Computed values

Formula  Space group  System  Functional  Remark  Result
ScPd7As2  I4/mmm  -  r²SCAN+D3(BJ)  -  D(E) averaged from about 0.2 eV below to about 0.2 eV above EF 0.402 states/eV per atom
(010)-oriented Y6N5F surface  No. 12  d_slab = 5.2 Å  HSE  -  D(E) averaged from about 0.2 eV below to about 0.2 eV above EF 0.474 states/eV per atom
magnesium scandium selenide (Mg4ScSe5)  No. 139  (100) surface plane, d_slab = 3.8 Å  HSE  -  E_vac − EF 3.09 eV
SiC2N4  No. 224  Ga dopant on a Si site (Ga(Si)), 1 out of 8  BLYP  -  total spin moment ms of the cell 0.927 Bohr magnetons; largest local magnetic moment (spin contribution) 0.049 Bohr magnetons
tin platinum sulfide (Sn2PtS6)  No. 148  -  rev-vdW-DF2  -  CBM effective mass 0.81 m0
beta-MoB  -  Au dopant on a Mo site (Au(Mo)), 25% Au-doped  HSE  -  D(E) averaged from about 0.4 eV below to about 0.4 eV above EF 0.246 states/eV per atom
SnZnSSe  R3m  sheet, 3 layers  rev-vdW-DF2  -  CBM effective mass 0.46 m0
rubidium gold sulfide (RbAuS2)  No. 63  (100) surface plane, d_slab = 14.2 Å  GGA-PBEsol  -  ionization potential (IP) 4.38 eV
WRu5  P-62m  (10-10) surface, 8.2 Å film  HSE  doubtful: it includes the strain energy of another functional's geometry  surface energy 3.59 J/m^2
MgZrRh intermetallic  No. 62  (001) surface plane, d_slab = 12.2 Å  LDA  -  E_vac − EF 3.76 eV
cesium beryllium chloride (CsBeCl3)  No. 12  (110) surface plane, d_slab = 14.0 Å  HSE12  -  ionization potential (IP) 7.67 eV
Ga5As3Se3  Pmm2  Hg substituting for Ga (next to 3 As and 1 Se), 1 in 30  GGA-PBEsol  -  substitution energy E_sub 1.35 eV
Sc3RuRh2Ga3 intermetallic  No. 189  (10-10) surface plane, d_slab = 18.9 Å  BEEF-vdW  -  theoretical band gap Eg 0.00 eV
Sn2AgTeSe3  No. 166  neutral Sn antisite on the Se site (Sn(Se)), supercell size: 28 atoms, reference: pure elements  optPBE-vdW  doubtful: it includes the strain energy of another functional's geometry  ΔEf 1.02 eV
Y6In2N  Fm-3m  (111) surface, 16.6 Å film  HSE  -  theoretical band gap Eg 0.00 eV
hafnium zirconium niobium sulfide (HfZrNbS6)  No. 149  2D slab, layer count 1  vdW-DF3-opt2  -  D(E) averaged from about 0.2 eV below to about 0.2 eV above EF 0.524 states/eV per atom